| crystal | symmetry | functional | result |
|---|---|---|---|
| CuAg<sub>4</sub> | I4/mmm, tetragonal | DFT-r2SCAN | mean atoms-in-molecules (AIM) basin volume for Cu 12.6 Å3; mean atoms-in-molecules (AIM) basin volume for Ag 17.0 Å3 |
| TiNbPd<sub>4</sub> | Pmmm, orthorhombic | DFT-r2SCAN | Fermi-level density of states 0.67 per eV per atom |
| Sn<sub>2</sub>(OH)<sub>2</sub>Cl<sub>6</sub>·5H<sub>2</sub>O | C2/c, monoclinic | r2SCAN+rVV10 shifted to the HSE06 gap | threshold energy for direct absorption of 1 per micrometer 5.01 eV; calculated offset of the absorption onset above the band gap 0.05 eV; threshold energy for direct absorption of 10 per micrometer 5.56 eV; direct contribution to the absorption coefficient at 589 nm 0.00 per μm; maximum theoretical PV efficiency for a 0.5-micrometer-thick absorber (direct absorption only) 0.0 % |
| LaGaTe<sub>2</sub> | R-3m, rhombohedral | DFT-HSE06 | calculated E<sub>g</sub>^dir 1.80 eV; calculated electronic band gap E<sub>g</sub> with SOC included 0.65 eV; calculated minimum vertical band gap in the presence of SOC 1.68 eV |